DFT-r2SCAN predicts that Ga-site Sc at an a-type TED in hexagonal gallium(III) nitride (GaN) (space group P6₃mc, hexagonal) (Burgers vector 1/3⟨11-20⟩, line along [0001], glide plane (1-100), core structure: 5/7 ring, one defect per 10.4 Å of line) (remark: this method missed its lab check in Si) has a defect–dislocation interaction energy at defect charge q = 0, with attraction counted as positive of 1.00 eV. r²SCAN+rVV10//rev-vdW-DF2 predicts that the reaction Rh(C2H4)2(acac)* → Rh(C2H4)(acac)* + C2H4* on Rh(111) precovered with 6.4 CH3 per nm² (1.57 nm² cell, acac: acetylacetonate) (remark: the same calculation in rev-vdW-DF2 missed its lab check on clean surfaces' barriers; a lower path may have been missed; DFT didn't follow the whole path; the slab's lower magnetic state isn't used) has an ETS − EIS, with the adsorbed reactant as initial state of 1.13 eV and an energy of the activated complex relative to the reactant in the gas phase of 0.10 eV. r²SCAN+rVV10 predicts that the reaction Zr(THF)* + 4 F* → Zr vacancy + ZrF4(THF)(g) at a top Zr atom (originally bonded to 6 F; already out on the surface, 6.4 Å from its lattice site) on fluorinated (1̄11) surface of monoclinic ZrO₂ with 18.0 F atoms per nm² (restructured surface, 1.33 nm² supercell) (remark: not checked against measurements; includes a rearrangement of the surface; the surface has many rebuilt forms, and lower ones may exist; the surface is metastable, as it has a lower form) has a desorption energy of the volatile etch product of 3.08 eV. binary-encounter-Bethe (BEB) theory on G0W0 levels//ωB97X-D3(BJ) predicts that gaseous SeOF4 (name: tetrafluorooxoselenium) (remark: not checked against measurements) has a kiz (Maxwellian, Te = 2 eV) of 2.2e-17 m³/s, a kiz (Maxwellian, Te = 3 eV) of 3.6e-16 m³/s, a kiz (Maxwellian, Te = 5 eV) of 4.2e-15 m³/s and a kiz (Maxwellian, Te = 10 eV) of 3.5e-14 m³/s.